We ran r²SCAN on Dy6LiO12V [Cm] and found that its cell volume per atom is 13.3 Å³ per atom.

When the (10-11) surface of Pb4Zr3GeO12 [R3m] is calculated with r²SCAN (remark: may be polar), the surface energy is 1.28 J/m².

We ran a photodiode's simulation (drift-diffusion, with HSE06's gap and AMSET on r²SCAN's bands) on GeInSe3 [R-3] (wavelength: 470, thickness: 400, diameter: 20, bias: 0.8, gap: HSE06, bands: semilocal) and found that its PD bandwidth is 27.77 GHz, its quantum efficiency at a wavelength of 470 nm is 100 %, its bandwidth-efficiency product is 27.74 GHz and its saturation photocurrent density is 5774.3 A/cm².

We ran Meep, on r²SCAN on BaIr4Si4 [I4/m] and found that its dense-line contrast of the mask is 97.6 % and its mask-induced best-focus difference between two pitches is 5.7 nm.

We ran r²SCAN+rVV10 on NaSbSeTe [R3m] and found that its D_calc is 5.19 g/cm^3, its energy above the convex hull of competing phases is 15 meV atom⁻¹ and its cohesive energy of the solid is 2.90 eV atom⁻¹.

When BaSr2AlP3 [Cmce] is calculated with r²SCAN+rVV10, the total magnetic moment per atom is 0.00 Bohr magnetons per atom.

We ran r²SCAN on BMoNi [Pnma] and found that its total magnetic moment per atom is 0.00 Bohr magnetons per atom.

When the (011) surface of CsAgCdTeSe [Pnma] is calculated with r²SCAN+rVV10, the surface energy is 0.44 J/m².